First-principles data

compound & case & theory & remark & result \\
\hline
amorphous In-Ga oxide (In:Ga = 1:1) & O atom (bonded to 3 In and 1 Ga at 1.90 to 2.29 Å), defect-free, quenched sample 7 & HSE06 on r²SCAN geometries & such values missed their lab check; a learned potential made the glass & oxygen-17 quadrupolar coupling C_Q 2.12 MHz \\
amorphous In-Ga-Zn-O (In:Ga:Zn = 3:2:1) & O atom (bonded to 3 In and 1 Zn at 2.03 to 2.21 Å), defect-free quenched configuration #3 & r2SCAN & such values missed their lab check; a learned potential made the glass & oxygen-17 quadrupolar coupling C_Q -2.91 MHz; η (EFG) 0.58 \\
non-crystalline Ga-Zn oxide of metal composition Ga:Zn = 2:1 & O atom (bonded to 2 Ga and 1 Zn; 3.14 Å from the defect) at an O vacancy (charge 0; the missing O was bonded to 3 Ga; nearest metals Ga at 1.5 Å, Ga at 1.9 Å, Ga at 2.2 Å, Ga at 3.1 Å and Zn at 3.4 Å) & LAK on r²SCAN geometries & such values missed their lab check; a learned potential made the glass; includes a lasting rearrangement of the glass & oxygen-17 quadrupolar coupling C_Q 3.89 MHz \\
amorphous In-Ga-Zn oxide (In:Ga:Zn = 2:1:2) & O atom (bonded to 3 In and 1 Zn at 2.06 to 2.18 Å), defect-free, quenched sample 5 & HSE06 on r²SCAN geometries & such values missed their lab check; a learned potential made the glass & oxygen-17 quadrupolar coupling C_Q -2.25 MHz \\
amorphous In-Ga-Zn-O (In:Ga:Zn = 1:4:1) & O atom (bonded to 1 In and 2 Ga; 3.21 Å from the defect) at an O vacancy (charge +2; the missing O was bonded to 2 Ga and 1 Zn; nearest metals Zn at 2.0 Å, Ga at 2.4 Å, Ga at 3.0 Å, Zn at 3.5 Å and In at 3.6 Å) & r2SCAN & such values missed their lab check; a learned potential made the glass & oxygen-17 quadrupolar coupling C_Q 4.95 MHz; η (EFG) 0.56 \\
amorphous In-Ga oxide (In:Ga = 1:5) & O atom (bonded to 3 Ga at 1.85 to 1.87 Å) (the lower in coupling of 2 such), defect-free, quenched sample 3 & HSE06 on r²SCAN geometries & such values missed their lab check; a learned potential made the glass & oxygen-17 quadrupolar coupling C_Q -3.81 MHz \\
non-crystalline Ga-Zn oxide of metal composition Ga:Zn = 1:1 & O atom (bonded to 4 Zn at 1.93 to 2.15 Å), defect-free quenched configuration #6 & r2SCAN & such values missed their lab check; a learned potential made the glass & oxygen-17 quadrupolar coupling C_Q -3.38 MHz; η (EFG) 0.65 \\
amorphous In-Ga-Zn-O (In:Ga:Zn = 10:1:1) & O atom (bonded to 4 In; 3.85 Å from the defect) at interstitial H (charge +1; as a hydroxyl; nearest metals In at 2.6 Å, In at 2.6 Å, Zn at 2.7 Å, In at 2.8 Å and In at 3.3 Å) & r2SCAN & such values missed their lab check; a learned potential made the glass & oxygen-17 quadrupolar coupling C_Q -2.41 MHz; η (EFG) 0.14 \\